PBEsol ΔSCF on r2SCAN+rVV10 geometries gives an I atom (bonded to Hf, and to Zr of the surface; I-Hf 2.95 Å, I-surface Zr 3.06 Å) of intact adsorbed HfI4 on bare monoclinic ZrO2(-111) (coverage 0.75 per nm²) (remark: its lab check passed, but had no case like this) an I 3d5/2 core ionization energy (relative to the vacuum level of the surface with no adsorbate, calibrated using one experimental peak) of 624.39 eV. r2SCAN ΔSCF on r2SCAN+rVV10 geometries gives an I atom (bonded to Ti, and to Al of the surface; I-Ti 3.14 Å, I-surface Al 2.61 Å; one of 2 alike) of intact adsorbed TiI4 on bare α-Al2O3(0001) (coverage 0.73 per nm²) (remark: its lab check passed, but had no case like this; partly dissociated, with a bond stretched by over 18%; at best metastable, as a reacted form is lower) an I 3d5/2 core ionization energy (relative to the vacuum level of the surface with no adsorbate, calibrated using one experimental peak) of 624.47 eV. r2SCAN ΔSCF on r2SCAN+rVV10 geometries predicts that an I atom (in I3Ti; bonded to Ti, and to Co of the surface) of reacted TiI4 (split into I3Ti (on Co and Si) and I (on Co and Si)) on uncovered (111) face of CoSi2 with a terminal silicon–cobalt–silicon trilayer (at a coverage of 0.91/nm²) (remark: its lab check passed, but had no case like this; other products may be lower) has an I 3d5/2 binding energy (referenced to the Fermi level, calibrated to one measured line) of 619.62 eV. r2SCAN ΔSCF on r2SCAN+rVV10 geometries gives an I atom (bonded to 3 Mo of the surface; one of 4 alike) of reacted SiI4 (split into Si (on Mo) and 4 × I (on Mo)) on adsorbate-free Mo(110) (at a coverage of 0.89/nm²) (remark: its lab check passed, but had no case like this; other products may be lower) an I 3d5/2 binding energy (referenced to the Fermi level, calibrated to one measured line) of 620.05 eV.